manganese iron selenide (Mn2Fe2Se5) [No. 8] by r2SCAN meta-GGA → maximum atomic magnetic moment μ_max 3.91 μ_B, saturation magnetisation μ_0M_s 0.00 T, energy change from FM to the most stable non-FM ordering -381 meV per magnetic atom
ordered LaMnGe1.5Si0.5 [No. 119] by r2SCAN meta-GGA → maximum atomic magnetic moment μ_max 3.66 μ_B, saturation magnetisation μ_0M_s 0.02 T, absolute DOS spin polarization at EF 14 %, energy change from FM to the most stable non-FM ordering -131.9 meV per magnetic atom